{"formula": "clean copper (111) surface", "case": "ordered monolayer of the phosphonic acid C11H23O3P (R-PO(OH)2 → RPO3H* + ½ H2, R = undec-10-enyl), areal density 3.64 nm⁻², 1-molecule supercell", "xc": "BEEF-vdW on rev-vdW-DF2 geometries", "remark": "not checked against measurements", "reaction energy per molecule relative to the uncoated surface and gas-phase molecules (negative = favorable) [eV]": -1.40, "Φ_bare [eV]": 4.99}
{"formula": "Si(100)-(2×1), with one H on each dimer atom", "case": "band of the antisymmetric B-Cl stretch of Cl bonded to B (one mode per cell) at the reacting site after the step Si-H* + BCl3 → Si-BCl2* + HCl, 1.2 nm² cell", "xc": "r2SCAN+rVV10", "remark": "not checked against measurements; this method's intensities are noisy on Si and Ge, and weak ones by twofold or more; the product may have lower forms", "surface-normal component of the infrared intensity per cell [km/mol]": 19}
{"formula": "gaseous IrH(acac)(OH)", "case": "acac: acetylacetonate", "xc": "PBE0-D3(BJ)//ωB97X-D3(BJ)", "singlet–triplet splitting E(T) − E(S) [kJ/mol]": 20.6}
{"formula": "wurtzite Al0.75Sc0.25N with Ga on 33.3% of the cation sites", "case": "stress-free, one quasi-random Al20Ga16Sc12N48 cell", "xc": "PBEsol", "a lattice parameter [Å]": 3.241, "unit-cell edge c [Å]": 5.098}
{"formula": "rubidium–barium neutral-atom pair in isolation", "case": "pair energy minus the sum of the isolated-atom energies, lowest state found", "xc": "scalar-relativistic Hartree-Fock", "remark": "not checked against measurements", "interatomic potential at 3.75 Å [eV]": 0.497, "interatomic potential at 4 Å [eV]": 0.350}
{"formula": "gas-phase diatomic SnO dissociating to Sn + O", "xc": "r2SCAN-D4//ωB97X-D3(BJ)", "remark": "not checked against measurements; an atom's spin-orbit lowering may be too small", "D_0 [eV]": 5.44}
{"formula": "SnS-type monolayer of SnS at the transition state of uniform polarization reversal", "case": "doped by two symmetric gates, carriers at 300 K, atoms held fixed", "xc": "LDA", "remark": "not checked against measurements", "electronic free energy relative to its polar form with 10×10¹³ holes per cm² [meV per 4-atom cell]": -0.5, "electronic free energy relative to its polar form with 3×10¹³ holes per cm² [meV per 4-atom cell]": -0.28, "electronic free energy relative to its polar form with 1×10¹³ holes per cm² [meV per 4-atom cell]": 0.28, "electronic free energy relative to its polar form with no carriers [meV per 4-atom cell]": 0.73, "electronic free energy relative to its polar form with 1×10¹³ electrons per cm² [meV per 4-atom cell]": 0.9, "electronic free energy relative to its polar form with 3×10¹³ electrons per cm² [meV per 4-atom cell]": 1.24}
{"formula": "Zn+Si co-substituted rocksalt Al0.75Sc0.25N (cation-site fractions: 8.33% Zn, 8.33% Si)", "case": "zero stress, one Al28Sc12Si4Zn4N48 special quasirandom structure (SQS)", "xc": "HSE06 on r2SCAN+rVV10 geometries", "remark": "the same calculation in r2SCAN+rVV10 missed its lab check", "relative energy with respect to the wurtzite phase [meV per formula unit]": 259.5}
{"formula": "β-Si3N4", "sg": "P63/m, no. 176", "case": "silicon vacancy defect, charge -3, spin 1/2, about Cs symmetry, nucleus: Si with 4 N at 1.66 to 1.76 Å, 3.7 Å from the atom with the most spin, mean of 2 alike", "xc": "HSE06", "remark": "the isotropic part lacks core polarization", "smallest-magnitude principal value of the ²⁹Si hyperfine tensor [MHz]": -0.18, "²⁹Si hyperfine parameter A_2 (principal values ordered by magnitude) [MHz]": 3.00, "²⁹Si principal hyperfine coupling constant of largest magnitude [MHz]": 3.63}
{"formula": "CaF2", "sg": "Fm-3m, no. 225", "case": "interstitial nitrogen atom", "xc": "r2SCAN with HSE06 band edges", "remark": "a lower state may be missing; the carriers may be the host's own; a charge may not be stable", "maximum stable charge state, q_max [e]": 2}
{"formula": "In-Ga-Zn oxide (amorphous, 2:1:1 metal atomic ratio)", "case": "Ga atom (bonded to 5 O; to 4 O without the defect; 2.39 Å from the defect) at interstitial H (charge -1; as a hydroxyl; nearest metals Ga at 2.4 Å, Zn at 2.6 Å, Ga at 2.6 Å, Ga at 2.6 Å and In at 2.9 Å)", "xc": "r²SCAN", "remark": "such values missed their lab check; a learned potential made the glass; the structure isn't a minimum in HSE06; metals trap two of the electrons, and in HSE06 such forms are almost never as stable as charge +1; includes a lasting rearrangement of the glass", "⁷¹Ga QCC (C_Q) [MHz]": 22.3, "electric-field-gradient (EFG) asymmetry η": 0.79}
{"formula": "polar orthorhombic Hf0.5Zr0.5O2 (space group 29) with cation-site La at 6.25% and compensating O vacancies on 1.56% of the O sublattice", "case": "biaxially strained (+1%) (001) film, single Hf15Zr15La2O63 SQS, coherent polarization reversal by exchange of the polar and nonpolar spacer layers", "xc": "PBEsol", "remark": "the same calculation in r2SCAN+rVV10 missed its lab check; real films switch at far lower fields", "forward intrinsic coercive field (maximum-slope estimate from the switching path) [MV/cm]": 10.9, "E_c (intrinsic, max. path slope, backward) [MV/cm]": 13.4}
{"formula": "CH3CF2CH2 + H channel of gas-phase CH3CF2CH3 dissociation", "case": "parent molecule: 2,2-difluoropropane", "xc": "CCSD(T)//ωB97X-D3(BJ)", "remark": "not checked against measurements", "D_0 [eV]": 4.45}
{"formula": "adsorbed CH3NCH2 on Si–Ti-terminated C54-TiSi2(131) (lattice constants ordered a < b < c)", "xc": "detailed balance with unit sticking on r2SCAN+rVV10//rev-vdW-DF2", "remark": "the same calculation in rev-vdW-DF2 missed its lab check on binding energies", "log₁₀ of the desorption rate coefficient in s⁻¹ at 200 °C": -6.3, "log₁₀ of the desorption rate coefficient in s⁻¹ at 300 °C": -2.0, "log₁₀ of the desorption rate coefficient in s⁻¹ at 400 °C": 0.9}
{"formula": "H-terminated Si0.5Ge0.5(100)-(2×1) (one H per dimer atom) after addition of 4.9 HCl per nm²", "case": "recoil ejection of Cl from the surface, outward normal impulse on an outermost chlorine atom bound to 1 surface silicon atom, recoil energy 4.294 eV, one trajectory in a 1.22 nm² simulation cell at 0 K", "xc": "r2SCAN molecular dynamics", "maximum restoring force on the Cl atom [eV/Å]": 2.71, "height gained by the chlorine atom at the force maximum [Å]": 1.71, "angle of departure from the surface normal as the recoiling Cl3Si comes clear [°]": 27, "E_trans,∥(Cl3Si) on clearing the surface [eV]": 0.07, "rovibrational kinetic energy of Cl3Si as it clears the surface [eV]": 0.57, "slab kinetic energy at the moment of Cl3Si escape [eV]": 0.17}
{"formula": "cubic AlP", "case": "copper atom occupying an aluminum lattice site, [defect] = 1×10²⁰ cm⁻³, q = -2, ignoring scattering from mobile carriers", "xc": "HSE06 (partly with r2SCAN force constants) + T-matrix and Boltzmann transport", "remark": "the same calculation in r2SCAN missed its lab check on dopants that give free carriers; the defect's scattering is probably a little low", "lattice thermal conductivity at 300 K with defect scattering from force-constant changes only [W/(m K)]": 73.3}
{"formula": "the gas-phase reaction Rh(C5Me5)(cod) + NH3 → Rh(NH2)(cod) + C5Me5H", "case": "cod: 1,5-cyclooctadiene", "xc": "ωB97M(2)//PBE0-D3(BJ)", "remark": "not checked against measurements; the saddle lies below the separated products; the barrier from the reactants' complex may be much higher", "apparent enthalpy barrier of the single step at 298 K, relative to infinitely separated reactants [kJ/mol]": 199.3}
{"formula": "amorphous Al2O3 with 7.2 OH per 100 Å² of surface", "case": "reaction O-[C3H9Si]* + Mo(NtBu)2(NMe2)2 → O-Mo(NtBu)2(NMe2)* + [C3H9Si]NMe2 (Mo(NtBu)2(NMe2)2 = bis(tert-butylimido)bis(dimethylamido)molybdenum) at a full inhibitor layer of (dimethylamino)trimethylsilane (bound by SiMe3(NMe2) + H* → SiC3H9* + C2H7N; 2.7 per nm²), 1.11 nm² periodic slab, gas held at 10 Pa", "xc": "transition-state theory on rev-vdW-DF2//r2SCAN+rVV10", "remark": "not checked against measurements; crowded by its periodic images; one patch of a glass that a learned potential made; the slab has a lower form; with estimated vibrations", "activation energy for reaction out of the adsorbed state from the Arrhenius equation at 250 °C [eV]": 2.36, "log10 of the first-order rate constant for reaction of the adsorbed species, in s⁻¹, at 250 °C": -12.5}
{"formula": "near-interface H interstitial in Si4O5N2/Si(001)", "case": "depth 2.4 Å in Si (interface 1), bonded to 2 Si in charge state +1 and to 1 Si in charge state -1", "xc": "HSE06", "remark": "one site in one model; this method missed its lab check", "Fermi contact coupling of 29Si at the atom carrying the most spin, charge state 0 [MHz]": -165.4}
{"formula": "F loss from HfF2Cl⁺ to give HfFCl⁺ in the gas phase", "xc": "ωB97M-V//ωB97X-D3(BJ)", "remark": "not checked against measurements", "0 K dissociation energy [eV]": 6.41}
{"formula": "N on O's site in amorphous In-Ga-Zn oxide (In:Ga:Zn = 5:1:6)", "case": "at an O site originally bonded to Ga at 1.84 Å, In at 2.06 Å, In at 2.16 Å", "xc": "DD-PBE0", "remark": "a learned potential made the glass; not checked against measurements, and a related check on crystals missed; a single hole may be bound too weakly; one site in one model", "effective correlation energy U [eV]": 0.44}
{"formula": "gas-phase negative ion formation via e⁻ + HfBr3 → HfBr2 + Br⁻", "xc": "CCSD(T)//ωB97X-D3(BJ)", "remark": "not checked against measurements", "thermochemical threshold E_th(0 K) [eV]": 1.16}
{"formula": "the reaction HCl* + O* → OH* + Cl* on Al/Sc-terminated Al3Sc(111)", "xc": "rev-vdW-DF2", "breaking Cl-H bond distance at the TS [Å]": 1.41, "r(H···O) of the newly forming bond in the transition structure [Å]": 1.51, "magnitude of the imaginary vibrational wavenumber at the saddle point, slab kept rigid [cm^-1]": 144, "Bader charge on the adsorbate in the transition state (net) [e]": -1.70, "ZPVE correction to the forward barrier height [eV]": -0.01}
{"formula": "InGaZnO4 (amorphous, low density, 5.24 g/cm³)", "case": "H atom (of a hydroxyl; nearest O at 0.967 and 2.29 Å; its O has In at 2.12 Å (which has 5 O), Zn at 2.19 Å (5 O), In at 2.32 Å (5 O)) at interstitial H (charge -1; as a hydroxyl; nearest metals Zn at 2.4 Å, In at 2.7 Å, Zn at 2.8 Å, In at 2.9 Å and In at 2.9 Å)", "xc": "HSE06 on r2SCAN geometries", "remark": "such values missed their lab check, which had only other elements; a learned potential made the glass; it may ionize in a larger cell; metals trap two of the electrons, and in HSE06 such forms are almost never as stable as charge +1", "C_Q(²H) [MHz]": 0.294, "electric-field-gradient (EFG) asymmetry η": 0.04}
{"formula": "pristine Ru(0001)", "case": "reaction Hf(NEtMe)4 → Hf(NEtMe)3* + NEtMe* (Hf(NEtMe)4 = tetrakis(ethylmethylamido)hafnium) at a full inhibitor layer of butanal (bound by butanal → C4H7O* + ½ H2; 3.8 per nm²), 1.57 nm² periodic slab, gas held at 10 Pa", "xc": "transition-state theory on rev-vdW-DF2//r2SCAN+rVV10", "remark": "not checked against measurements; from a constrained structure, not a true saddle; the final products' energy is unknown; the inhibitors move aside, over an unknown barrier; with estimated vibrations", "log10 of the site-normalized net reaction rate in s⁻¹ at 150 °C, with competing channels neglected": -29.4, "log10 of the site-normalized net reaction rate in s⁻¹ at 250 °C, with competing channels neglected": -25.1, "log10 of the site-normalized net reaction rate in s⁻¹ at 350 °C, with competing channels neglected": -22.2}
{"formula": "MgO", "sg": "Fm-3m", "case": "Sb on Mg's site, charge +3, no free-carrier scattering, 1e20 defects/cm³", "xc": "PBEsol (partly with r2SCAN force constants) + T-matrix and Boltzmann transport", "remark": "the same calculation in r2SCAN missed its lab check on dopants that give free carriers; the defect's scattering is probably a little low", "lattice contribution to thermal conductivity at 300 K including boundary scattering with L_b = 20 nm [W/(m K)]": 15.1, "lattice contribution to thermal conductivity at 300 K including boundary scattering with L_b = 100 nm [W/(m K)]": 22.2, "lattice contribution to thermal conductivity at 300 K including boundary scattering with L_b = 1000 nm [W/(m K)]": 28.7}
{"formula": "Σ67 (337)[1-10] symmetric tilt grain boundary in fcc Ag", "xc": "r2SCAN + Landauer transport", "remark": "this method missed its lab check; a lower structure may exist; may depend on the cell's size; the boundary changed form in its last relaxation", "specific resistance [fΩ m²]": 0.0861, "mean probability of electron backscattering at the interface [%]": 6.97, "Landauer conductance per unit area [×10¹⁵ S/m²]": 0.8094}
{"formula": "yttrium and silicon co-doped monoclinic ZrO2 (P21/c) on 12.5% and 6.25% of cation sites respectively, with 3.12% of O sites vacant for charge compensation", "case": "zero stress, one Zr26Y4Si2O62 special quasirandom structure (SQS)", "xc": "HSE06 on r2SCAN+rVV10 geometries", "remark": "not checked against measurements; the monoclinic phase is strongly distorted", "relative energy with respect to the ferroelectric Pca2_1 phase [meV per formula unit]": -32.5}
{"formula": "amorphous Ta2O5 with 4.7 OH per nm²", "case": "reaction O-H* + Hf(NMe2)4 → O-Hf(NMe2)3* + HNMe2 (Hf(NMe2)4 = tetrakis(dimethylamido)hafnium) at a full inhibitor layer of (dimethylamino)trimethylsilane (bound by SiMe3(NMe2) + H* → SiC3H9* + C2H7N; 3.9 per nm²), 1.27 nm² cell, gas at 10 Pa", "xc": "transition-state theory on r2SCAN+rVV10", "remark": "not checked against measurements; from a constrained structure, not a true saddle; one patch of a glass that a learned potential made; the final products' energy is unknown; the slab has a lower form; with estimated vibrations", "log10 of the site-normalized net reaction rate in s⁻¹ at 150 °C, with competing channels neglected": -64.0, "log10 of the site-normalized net reaction rate in s⁻¹ at 250 °C, with competing channels neglected": -53.1, "log10 of the site-normalized net reaction rate in s⁻¹ at 350 °C, with competing channels neglected": -45.6}
{"formula": "the gas-phase dissociative ionization e⁻ + RhCp(CO)(OH2) → RhCp(OH2)⁺ + CO + 2 e⁻", "xc": "B2GP-PLYP-D3(BJ)//ωB97X-D3(BJ)", "remark": "not checked against measurements", "thermochemical threshold E_th(0 K) [eV]": 8.19}
{"formula": "aqueous cleavage of the Si-N bond of Si(NH2)2(OH)-NHSiH3 (a cluster model of silicon nitride) by NH2OH (by its O)", "case": "3 additional explicit water molecules, 1 M etchant, associative mechanism", "xc": "ωB97M-V/C-PCM//B3LYP-D4", "remark": "this method missed its lab check", "Gibbs free energy of association of the separated reactants into the reactant complex at 25 °C [kJ/mol]": 27.0, "G_rel of the 1st TS (forming Si–O bond, 25 °C, zero at separated reactants) [kJ/mol]": 80.1, "Gibbs energy change from the separated reactants to the first intermediate (adduct) at 25 °C [kJ/mol]": 37.6, "relative free energy at 25 °C of the adduct formed as the second intermediate, with the sum of the isolated reactants set to zero [kJ/mol]": 8.2, "ΔG(TS3, 2 H transfers) vs. separated reactants at 25 °C [kJ/mol]": 72.2, "relative Gibbs energy of intermediate 3 (adduct, 25 °C, separated reactants = 0) [kJ/mol]": 45.2}
{"formula": "the gas-phase dissociative ionization e⁻ + CCl2Br → CCl2⁺ + Br + 2 e⁻", "xc": "CCSD(T)//ωB97X-D3(BJ)", "remark": "not checked against measurements", "thermochemical threshold E_th(0 K) [eV]": 11.36}